Computed values

Calculations on orthorhombic CdSnO3(100) surface (11.2 Å film) with PBEsol yield an ionization energy of 6.47 eV. With HSEsol, we obtain for a sheet of GeAs2 (Pbam) (1 layer) an ionization energy of 5.56 eV. Calculations on the (010) surface of Cs2AgCuO4 (Amm2) (5.2 Å film) with r2SCAN yield an ionization energy of 3.24 eV. Calculations on ordered In0.25Al0.75As(11-20) surface (P3m1, #156) (6.1 Å film) with HLE16 yield an ionization energy of 6.56 eV. Calculations on a 2D sheet of Sn4PtS5Se5 (Cm, #8) (1 layer) with rev-vdW-DF2 (remark: doubtful) yield an ionization energy of 6.10 eV. With HISS, we obtain for Sc6ReO12(11-20) surface (R-3, #148) (9.2 Å film) an ionization energy of 4.48 eV. Calculations on PtBiSe(001) surface (P2_13, #198) (6.4 Å film) with HSE06 (remark: doubtful: this k-mesh is coarse for a metal) yield an ionization energy of 4.85 eV. Calculations on the (010) surface of GeO2 (Cc) (13.4 Å film) with rSCAN (remark: doubtful: the cells may differ in a second way, such as a distortion that only some of them made, so their differences needn't come from the stated change) yield an ionization energy of 7.84 eV. With LDA+SOC, we obtain for a 2D sheet of AlSiTe (R-3m, #166) (1 layer) an ionization energy of 5.10 eV. Calculations on RaSnF6(11-20) surface (R-3, #148) (11.3 Å film) with PBEsol yield an ionization energy of 9.13 eV. Calculations on KTlCl4(101) surface (I4_1/a, #88) (12.6 Å film) with PBEsol yield an ionization energy of 7.00 eV. Calculations on Pb2O3(001) surface (Pnma, #62) (11.7 Å film) with rev-vdW-DF2 (remark: doubtful: the cells may differ in a second way, such as a distortion that only some of them made, so their differences needn't come from the stated change) yield an ionization energy of 5.29 eV. With BEEF-vdW, we obtain for Li3Ba2TaN4(001) surface (C2/c, #15) (19.2 Å film) an ionization energy of 3.29 eV. Calculations on the (11-20) surface of GaAl3As2Sb2 (P3m1) (10.4 Å film) with PBEsol yield an ionization energy of 5.00 eV. With LDA, we obtain for a (100)-oriented film of HgTlCl (about 9 Å thick (on the ordered crystal's own axes), with Br for the outermost Cl) an ionization energy of 5.49 eV. With r2SCAN, we obtain for orthorhombic CaGeO3 perovskite(001) surface (10.5 Å film) an ionization energy of 6.42 eV. With EV93, we obtain for BaMgBiH(100) surface (P4/nmm, #129) (4.7 Å film) an ionization energy of 2.70 eV. Calculations on the (001) surface of HgP2 (P43212) (14.7 Å film) with PBEsol yield an ionization energy of 4.84 eV. With HSEsol, we obtain for CsLiMgS2(100) surface (I-4m2, #119) (4.2 Å film) an ionization energy of 5.25 eV. In the lab, KBr (Fm-3m) shows an ionisation energy of 8.37 eV (photoelectric threshold). Calculations on B1 KBr(001) surface (9.8 Å film) with WC yield an ionization energy of 5.99 eV. Calculations on ordered Mg0.5Hg0.5I(11-20) surface (R-3m, #166) (12.3 Å film) with r2SCAN yield an ionization energy of 5.08 eV. With HISS, we obtain for a 2D sheet of CrS2 (R3m, #160) (4 layers) (remark: doubtful) an ionization energy of 6.48 eV. Calculations on ordered Hg0.6Zn0.4Te(100) surface (Imm2, #44) (8.9 Å film) with r2SCAN yield an ionization energy of 5.25 eV. Calculations on a 2D sheet of AlSCl (P3m1, #156) (3 layers) with vdW-DF-C09 (remark: doubtful) yield an ionization energy of 7.50 eV. Calculations on a sheet of Bi3Sb3S2Te7 (P1) (2 layers) with r2SCAN+D4 (remark: doubtful) yield an ionization energy of 4.95 eV. Calculations on the (100) surface of BaHAt (P4/nmm) (14.2 Å film) with HSEsol yield an ionization energy of 5.04 eV. Calculations on Cr2Ag2SbS6(010) surface (C2/m, #12) (10.7 Å film) with TM yield an ionization energy of 5.05 eV. Calculations on a 2D sheet of GaSF (R3m, #160) (2 layers) with rVV10 (remark: doubtful) yield an ionization energy of 4.11 eV. With LDA, we obtain for a 2D sheet of ordered HfPtS1.5Se2.5 (Cm, #8) (1 layer) (remark: doubtful) an ionization energy of 5.63 eV. With r2SCAN, we obtain for the (010) surface of Cu2CdIn2Se5 (Cm) (8.3 Å film) an ionization energy of 5.05 eV. Calculations on Ag2CdI4(101) surface (I-42m, #121) (5.7 Å film) with HISS yield an ionization energy of 7.13 eV. Calculations on a 2D sheet of PbMnBr4 (P2/m, #10) (3 layers) with HSE06+D3 yield an ionization energy of 7.23 eV.